Calculated properties

crystal; space group; method; remark; lowest photon energy with direct absorption coefficient α_dir ≥ 1 μm⁻¹ [eV]; theoretical onset energy in excess of the band gap Eg [eV]; lowest photon energy with direct absorption coefficient α_dir ≥ 10 μm⁻¹ [eV]; direct optical absorption coefficient α at λ = 589 nm [per μm]; ideal solar cell efficiency for a 0.5 μm thick absorber with direct absorption only [%]
CsBaCr3F12; C2/c, monoclinic; r2SCAN+U shifted to the HSE06 gap; -; 5.59; 0.59; 8.12; 0.00; 0.0
Sr2YbTaO6; P21/c, monoclinic; r2SCAN shifted to the HSE06 gap; -; 5.21; 0.02; 8.17; 0.00; 0.0
K3Ca2UO6; C2/m, monoclinic; r2SCAN+U shifted to the HSE06 gap; -; 4.15; 0.12; 5.82; 0.00; 0.0
KInSiF6; P312; r2SCAN shifted to the HSE06 gap; -; 5.35; 0.05; 5.73; 0.00; 0.0
RbSrTmBr6; P-31c, trigonal; r2SCAN+rVV10 shifted to the HSE06 gap; 4f levels left out; 6.00; 0.02; 6.07; 0.00; 0.0
TlPr(SeO3)2; C2/c, monoclinic; r2SCAN shifted to the HSE06 gap; 4f levels left out; 4.88; 0.04; 5.28; 0.00; 0.0
BaCd2CoF8; P2/m; r2SCAN+U shifted to the HSE06 gap; -; 5.39; 1.79; 6.56; 0.00; 0.0
TlPb2AlF8; P-1, triclinic; r2SCAN shifted to the HSE06 gap; -; 5.43; 0.10; 5.53; 0.00; 0.0
C15H13Cl2N3O5; Cc, monoclinic; r2SCAN+rVV10 shifted to the HSE06 gap; -; 3.63; 0.01; 5.06; 0.00; 0.5
manganese aluminate; Imma, orthorhombic; r2SCAN+U shifted to the HSE06 gap; -; 4.44; 1.30; 6.32; 0.00; 0.3
KLi4NbO5; P-1, triclinic; r2SCAN shifted to the HSE06 gap; -; 5.65; 0.06; 5.91; 0.00; 0.0
Na2CuCrF7; Pnma, orthorhombic; r2SCAN+U shifted to the HSE06 gap; -; 4.33; 0.00; 5.44; 0.00; 0.0